Calculated properties

We ran r2SCAN-D4//ωB97X-D3(BJ) on the gas-phase reaction Ru(dmbd)(CO)2 + Si(NH2)4 → RuH(NHSi(NH2)3)(dmbd)(CO)2 (second reactant: a molecular model of an amino group; surface modeled: silicon nitride; dmbd: 2,3-dimethylbutadiene) (remark: not checked against measurements; the new group bends back onto the metal, which a surface may not allow) and found that its reaction enthalpy at 298 K is -38.8 kJ/mol.
We ran CCSD(T)//ωB97X-D3(BJ) on the bimolecular gas-phase exchange MoCl₅ + Al(C₂H₅)₃ → Mo(C₂H₅)Cl₄ + Al(C₂H₅)₂Cl (remark: not checked against measurements) and found that its reaction enthalpy at 298 K is -122.8 kJ/mol.
When the gas-phase ligand exchange Co(tmeda)Cl2 + SiH3N(CH3)2 → Co(N(CH3)2)(tmeda)Cl + SiH3Cl (tmeda: tetramethylethylenediamine) is calculated with r2SCAN-D4//ωB97X-D3(BJ) (remark: not checked against measurements), the reaction enthalpy at 298 K is 76.4 kJ/mol.
We ran PW6B95-D3(BJ)//ωB97X-D3(BJ) on the gas-phase reaction CpRh(C4H6) + PH₃ → Rh(CH₂CHCHCH₂)(PH₂) + C5H6 (remark: the same calculation in ωB97M-V missed its lab check on transition metals' reaction enthalpies) and found that its reaction enthalpy at 298 K is 172.6 kJ/mol.
We ran PBE0-D3(BJ)//ωB97X-D3(BJ) on the gas-phase reaction between VCl₄ and SiCl₃ yielding VCl₃ and SiCl₄ by abstraction (remark: the same calculation in ωB97M-V missed its lab check on transition metals' reaction enthalpies) and found that its reaction enthalpy at 298 K is -158.2 kJ/mol.
We ran ωB97M-V//ωB97X-D3(BJ) on the vapor-phase exchange reaction [Sb(N(CH₃)₂)3] + Al(CH₃)₃ → [Sb(N(CH₃)₂)2(CH₃)] + [Al(N(CH₃)₂)(CH₃)₂] (remark: not checked against measurements) and found that its reaction enthalpy at 298 K is -64.0 kJ/mol, its Gibbs energy of reaction at 100 °C and 1 bar is -66.7 kJ/mol, its Gibbs energy of reaction at 200 °C and 1 bar is -68.0 kJ/mol, its Gibbs energy of reaction at 300 °C and 1 bar is -69.3 kJ/mol and its Gibbs energy of reaction at 400 °C and 1 bar is -70.7 kJ/mol.
We ran r2SCAN-D4//ωB97X-D3(BJ) on the bimolecular gas-phase abstraction step H + Nb(CH₃)₃Cl₂ → Nb(CH₂)(CH₃)₂Cl₂ + H₂ (remark: the same calculation in ωB97M-V missed its lab check on transition metals' reaction enthalpies; a species has a lower, rearranged form) and found that its reaction enthalpy at 298 K is -43.0 kJ/mol.
We ran ωB97M-V//ωB97X-D3(BJ) on the homogeneous gas-phase protolytic reaction between Al(CH₃O)₂(CH₃) and CH₃OH producing Al(CH₃O)₃ and CH₄ and found that its reaction enthalpy at 298 K is -125.4 kJ/mol, its Gibbs energy of reaction at 100 °C and 1 bar is -111.3 kJ/mol, its Gibbs energy of reaction at 200 °C and 1 bar is -106.9 kJ/mol, its Gibbs energy of reaction at 300 °C and 1 bar is -102.4 kJ/mol and its Gibbs energy of reaction at 400 °C and 1 bar is -97.6 kJ/mol.
We ran PBE0-D3(BJ)//ωB97X-D3(BJ) on the homogeneous gas-phase protolytic reaction between Ti(NH₂)₃I and NH₃ producing Ti(NH₂)₄ and HI (remark: the same calculation in ωB97M-V missed its lab check on transition metals' reaction enthalpies) and found that its reaction enthalpy at 298 K is 97.7 kJ/mol.
When the bimolecular gas-phase exchange PtH₂F₄ + AlH₃ → PtH₃F₃ + AlH₂F is calculated with ωB97M-V//ωB97X-D3(BJ) (remark: not checked against measurements; a species has a lower, rearranged form; strong spin-orbit coupling is left out), the reaction enthalpy at 298 K is 70.8 kJ/mol, the Gibbs energy of reaction at 100 °C and 1 bar is 61.1 kJ/mol, the Gibbs energy of reaction at 200 °C and 1 bar is 58.7 kJ/mol, the Gibbs energy of reaction at 300 °C and 1 bar is 56.2 kJ/mol and the Gibbs energy of reaction at 400 °C and 1 bar is 53.7 kJ/mol.
We ran r2SCAN-D4//ωB97X-D3(BJ) on the gas-phase ligand exchange MoF5 + BCl3 → MoClF4 + BCl2F (remark: not checked against measurements) and found that its reaction enthalpy at 298 K is -63.7 kJ/mol.
When the gas-phase protolysis Cu(hfac)(vtms) + HI → Cu(vtms)I + Hhfac (Hhfac: hexafluoroacetylacetone (enol), hfac: hexafluoroacetylacetonate, vtms: vinyltrimethylsilane, SiC5H12) is calculated with ωB97M-V//ωB97X-D3(BJ) (remark: this method missed its lab check on transition metals' reaction enthalpies), the reaction enthalpy at 298 K is -11.2 kJ/mol, the Gibbs energy of reaction at 100 °C and 1 bar is -29.6 kJ/mol, the Gibbs energy of reaction at 200 °C and 1 bar is -34.8 kJ/mol, the Gibbs energy of reaction at 300 °C and 1 bar is -39.9 kJ/mol and the Gibbs energy of reaction at 400 °C and 1 bar is -44.8 kJ/mol.
When the bimolecular gas-phase exchange WO(CH₃)F₃ + Al(CH₃)₃ → WO(CH₃)₂F₂ + Al(CH₃)₂F is calculated with CCSD(T)//ωB97X-D3(BJ) (remark: not checked against measurements), the reaction enthalpy at 298 K is -58.9 kJ/mol.
We ran r2SCAN-D4//ωB97X-D3(BJ) on the gas-phase CpH elimination CpRh(C2H4)2 + PH₃ → Rh(C₂H₄)₂(PH₂) + HCp (remark: the same calculation in ωB97M-V missed its lab check on transition metals' reaction enthalpies) and found that its reaction enthalpy at 298 K is 103.8 kJ/mol.
When the formation of Pt(CH₃)₂Cl₂(CO) from Pt(CH₃)₂(CO) and Cl₂ by gas-phase oxidative addition is calculated with PBE0-D3(BJ)//ωB97X-D3(BJ) (remark: the same calculation in ωB97M-V missed its lab check on transition metals' reaction enthalpies), the reaction enthalpy at 298 K is -216.9 kJ/mol.
We ran PW6B95-D3(BJ)//ωB97X-D3(BJ) on the gas-phase abstraction Ti(N(CH3)2)2Cl2 + OH → Ti(CH3NCH2)(N(CH3)2)Cl2 + H2O (remark: the same calculation in ωB97M-V missed its lab check on transition metals' reaction enthalpies) and found that its reaction enthalpy at 298 K is -169.7 kJ/mol.
When the gas-phase ligand exchange RuH3Cl + SiH4 → RuH4 + SiH3Cl is calculated with r2SCAN-D4//ωB97X-D3(BJ) (remark: not checked against measurements; a species has a lower, rearranged form; a species is a high-lying singlet, not what would really form), the reaction enthalpy at 298 K is -18.4 kJ/mol.
When the bimolecular gas-phase exchange RuHCl₃ + SiH₄ → RuH₂Cl₂ + SiH₃Cl is calculated with PBE0-D3(BJ)//ωB97X-D3(BJ) (remark: not checked against measurements; a ground state's spin is unsure), the reaction enthalpy at 298 K is -84.9 kJ/mol.
When the gas-phase oxygen transfer Rh(Me-amd)(CO)2 + N2O → RhO(Me-amd)(CO)2 + N2 (Me-amd: N,N'-dimethylacetamidinate) is calculated with ωB97M-V//ωB97X-D3(BJ) (remark: this method missed its lab check on transition metals' reaction enthalpies; a species has a lower, rearranged form), the reaction enthalpy at 298 K is 47.4 kJ/mol, the Gibbs energy of reaction at 100 °C and 1 bar is 44.4 kJ/mol, the Gibbs energy of reaction at 200 °C and 1 bar is 43.5 kJ/mol, the Gibbs energy of reaction at 300 °C and 1 bar is 42.6 kJ/mol and the Gibbs energy of reaction at 400 °C and 1 bar is 41.6 kJ/mol.
We ran optB88-vdW//PBE0-D3(BJ) on the gas-phase reaction CH2CCHCHCHCCH → CH2CCCHCHCCH + H (remark: not checked against measurements) and found that its reaction enthalpy at 298 K is 338.3 kJ/mol.
When the gas-phase ligand exchange Rh(acac)(cod) + SiH(CH3)3 → RhH(cod) + Si(CH3)3(OC(CH3)(CHC(CH3)(O))) (acac: acetylacetonate, cod: 1,5-cyclooctadiene) is calculated with r2SCAN-D4//ωB97X-D3(BJ) (remark: not checked against measurements), the reaction enthalpy at 298 K is 140.3 kJ/mol.
When the gas-phase reaction between Nb(CH₃)₃Cl₂ and CH₃ yielding Nb(CH₃)₃Cl and CH₃Cl by abstraction is calculated with PBE0-D3(BJ)//ωB97X-D3(BJ) (remark: the same calculation in ωB97M-V missed its lab check on transition metals' reaction enthalpies), the reaction enthalpy at 298 K is 21.1 kJ/mol.
We ran PW6B95-D3(BJ)//ωB97X-D3(BJ) on the formation of RuH₂(SiH₂Cl)Cl(PF₃)₃ from RuH₂(PF₃)₃ and SiH₂Cl₂ by gas-phase oxidative addition (remark: the same calculation in ωB97M-V missed its lab check on transition metals' reaction enthalpies; an atom bridges the metal and another atom in the product) and found that its reaction enthalpy at 298 K is -71.7 kJ/mol.
When the bimolecular gas-phase exchange HfF₄ + SiCl(CH₃)₃ → HfClF₃ + SiF(CH₃)₃ is calculated with r2SCAN-D4//ωB97X-D3(BJ) (remark: not checked against measurements), the reaction enthalpy at 298 K is -18.9 kJ/mol.
We ran PBE0-D3(BJ)//ωB97X-D3(BJ) on the gas-phase abstraction Mo(PhMe)2 + H → Mo(cyclo[C(CH2)CHCHCHCHCH])(PhMe) + H2 (remark: the same calculation in ωB97M-V missed its lab check on transition metals' reaction enthalpies) and found that its reaction enthalpy at 298 K is -59.8 kJ/mol.
When the gas-phase ligand exchange Ir(Me-amd)(CO)2 + Al(CH3)3 → Ir(CH3)(CO)2 + Al(Me-amd)(CH3)2 (Me-amd: N,N'-dimethylacetamidinate) is calculated with r2SCAN-D4//ωB97X-D3(BJ) (remark: not checked against measurements), the reaction enthalpy at 298 K is 26.1 kJ/mol.
When the bimolecular gas-phase exchange WF₆ + GeH₄ → WHF₅ + GeH₃F is calculated with PW6B95-D3(BJ)//ωB97X-D3(BJ) (remark: not checked against measurements), the reaction enthalpy at 298 K is 116.2 kJ/mol.
When the homogeneous gas-phase protolytic reaction between Ti(CH₃)Cl₃ and N₂H₄ producing Ti(NH₂NH)(CH₃)Cl₂ and HCl is calculated with ωB97M-V//ωB97X-D3(BJ) (remark: this method missed its lab check on transition metals' reaction enthalpies), the reaction enthalpy at 298 K is 20.4 kJ/mol, the Gibbs energy of reaction at 100 °C and 1 bar is 24.0 kJ/mol, the Gibbs energy of reaction at 200 °C and 1 bar is 24.9 kJ/mol, the Gibbs energy of reaction at 300 °C and 1 bar is 25.6 kJ/mol and the Gibbs energy of reaction at 400 °C and 1 bar is 26.2 kJ/mol.
We ran PBE0-D3(BJ)//ωB97X-D3(BJ) on the homogeneous gas-phase protolytic reaction between W(CH₃)₆ and CH₃OH producing W(CH₃O)(CH₃)₅ and CH₄ (remark: the same calculation in ωB97M-V missed its lab check on transition metals' reaction enthalpies) and found that its reaction enthalpy at 298 K is -152.5 kJ/mol.
We ran PBE0-D3(BJ)//ωB97X-D3(BJ) on the reaction NbBr₅(g) + SiHCl₃(g) → Nb(SiCl₃)Br₄(g) + HBr(g) (remark: not checked against measurements; an atom bridges the metal and another atom in the product) and found that its reaction enthalpy at 298 K is 87.3 kJ/mol.
When the homogeneous gas-phase protolytic reaction between MoCl₃F₃ and HCl producing MoCl₄F₂ and HF is calculated with r2SCAN-D4//ωB97X-D3(BJ) (remark: the same calculation in ωB97M-V missed its lab check on transition metals' reaction enthalpies), the reaction enthalpy at 298 K is 24.2 kJ/mol.
We ran PW6B95-D3(BJ)//ωB97X-D3(BJ) on the gas-phase abstraction Rh(EtCp)(chd) + OH → Rh(cyclo[C(CH2CH2)CHCHCHCH])(chd) + H2O (chd: 1,3-cyclohexadiene) (remark: the same calculation in ωB97M-V missed its lab check on transition metals' reaction enthalpies) and found that its reaction enthalpy at 298 K is -67.5 kJ/mol.